First-principles data

Formula  Symmetry  Theory  Remark  Result
Ge0.875Sn0.125–Si heterointerface, coherently strained to (001)-oriented Si0.375Ge0.625  -  HSE06 with spin–orbit coupling  -  conduction band offset (second layer relative to the first layer) -0.585 eV; valence band offset (first layer relative to the second layer) 0.976 eV; calculated band gap of the second layer 0.711 eV
LaOF(001) (P4/nmm)/SrTiN2(001) (P4/nmm)  -  r²SCAN+rVV10 with HSE06 band edges  -  valence band offset (film relative to the substrate) -1.60 eV; conduction band offset (film relative to the substrate) 2.88 eV
AlMo on HfO2  -  r²SCAN  a learned potential made the glass; this method failed a lab check: effective work function on HfO₂  Φ_m,eff 3.69 eV
ZrNi3Be2  Cmmm, #65  LDA  -  mass per unit volume 7.14 g/cm³; energy relative to the most stable decomposition products 39 meV per atom; total DOS at the Fermi energy 0.60 per eV per atom
R-3m NaLuS2(10-14) on Pm-3m SrZrO3(110)  -  r²SCAN+rVV10  -  ideal work of separation (W_sep) 1.00 J m⁻²; shortest distance across the interface 2.08 Å; interfacial dipole energy 0.506 eV
Fm-3m SrO(100) on P4/nmm SnO(001)  -  r²SCAN+rVV10  -  ideal work of separation (W_sep) 0.342 J m⁻²; shortest distance across the interface 3.63 Å; interfacial dipole energy -0.0943 eV
SrLa5Ga5HfO18  P3, #143  r²SCAN, harmonic  -  lowest zone-center optical phonon frequency from r2SCAN (imaginary modes shown as negative) -26 1/cm; r2SCAN maximum zone-center phonon frequency without the nonanalytic correction 806 1/cm; lowest wavenumber of the cell-doubling phonons calculated with r2SCAN (negative if imaginary) 31 1/cm; frequency of the leading phonon instability in r²SCAN (negative, 0 if no mode is unstable) -26 1/cm; highest phonon frequency calculated with r2SCAN 809 1/cm
Pnma SrHfO3(010) on P-42m AgIn5Se8(001)  -  r²SCAN+rVV10 with HSE06 band edges  -  valence band offset (film relative to the substrate) -0.427 eV; conduction band offset (film relative to the substrate) 4.13 eV
film of Sb(0001) (R-3m) on BeO(10-10) (P63mc)  -  r²SCAN+rVV10  -  shortest distance across the interface 3.13 Å; interfacial dipole energy -0.0172 eV
Fm-3m KBr(100) on I4/mmm Rb2CaH4(001), fit 2  -  r²SCAN+rVV10  -  ideal work of separation (W_sep) 0.163 J m⁻²; shortest distance across the interface 3.05 Å; interfacial dipole energy 0.347 eV
film of Ru(0001) (P63/mmc) on NaCl(100) (Fm-3m), coincidence cell 2  -  r²SCAN+rVV10  this method failed a lab check: work of separation  ideal work of separation (W_sep) 0.490 J m⁻²
film of Ta3B2(100) (P4/mbm) on InGaZnO4(11-20) (R3m)  -  r²SCAN+rVV10  this method failed a lab check: work of separation  ideal work of separation (W_sep) 3.05 J m⁻²